DFT results

| Compound | Space group | Case | Method | Remark | Result |
|---|---|---|---|---|---|
| AgPd2Zn intermetallic | P4/mmm | starting from the P4/mmm structure | DFT-HSE06 | doubtful | mean carrier speed at the Fermi energy 10.77 10⁵ m/s |
| VPd3 intermetallic | Pm-3m | - | WC | doubtful | mean carrier speed at the Fermi energy 2.087 10⁵ m/s |
| Zr2PbB | R-3m | on the lattice of Zr2GaB | r2SCAN+rVV10 | doubtful | mean carrier speed at the Fermi energy 5.360 10⁵ m/s |
| MoAu3 intermetallic | R-3m | - | HSEsol | - | mean carrier speed at the Fermi energy 6.720 10⁵ m/s; Hill shear modulus 32.19 GPa; isotropic Young's modulus in the Voigt–Reuss–Hill (VRH) scheme 91.71 GPa; C11 271.1 GPa; C12 226.5 GPa; C13 140.3 GPa |
| α-NiS | - | (0001)-plane biaxial strain: -0.75% | DFT-r2SCAN | doubtful | mean carrier speed at the Fermi energy 3.485 10⁵ m/s |
| TaZnGa2 intermetallic | P4/mmm | - | MS2 | doubtful | mean carrier speed at the Fermi energy 6.104 10⁵ m/s |
| HfPd2In intermetallic | P4/mmm | - | AM05 | doubtful | mean carrier speed at the Fermi energy 5.265 10⁵ m/s |
| bismuth telluride (BiTe) | P6_3/mmc | - | DFT-r2SCAN | - | mean carrier speed at the Fermi energy 4.704 10⁵ m/s |
| VPt3 intermetallic | Pm-3m | - | DFT-PBEsol | doubtful | mean carrier speed at the Fermi energy 2.498 10⁵ m/s |
| LiNbPt2 intermetallic | P4/mmm | - | DFT-r2SCAN | doubtful | mean carrier speed at the Fermi energy 5.665 10⁵ m/s |
| PbSe | Pm-3m | at 4 GPa | DFT (LDA) | - | mean carrier speed at the Fermi energy 6.340 10⁵ m/s |
| Ni2CuAl intermetallic | P2/m | - | OFR2 | doubtful | mean carrier speed at the Fermi energy 3.165 10⁵ m/s |
| hcp Mn | P6_3/mmc | 10 GPa, hcp starting geometry | DFT (LDA) | doubtful | mean carrier speed at the Fermi energy 3.210 10⁵ m/s |
| B2 IrAl | Pm-3m | +3% uniaxial strain along [110] | DFT-PBEsol | - | mean carrier speed at the Fermi energy 3.669 10⁵ m/s; total energy per atom referenced to zero strain 11.85 meV/atom; tension-positive uniaxial stress 9.191 GPa |
| B2 MnPd | Pm-3m | -3% biaxial strain parallel to (111), zero out-of-plane strain | DFT-PBEsol | not the ground state; doubtful | mean carrier speed at the Fermi energy 4.681 10⁵ m/s |
| Sr2PtAg intermetallic | R3m | - | r2SCAN+SOC | doubtful | mean carrier speed at the Fermi energy 4.626 10⁵ m/s |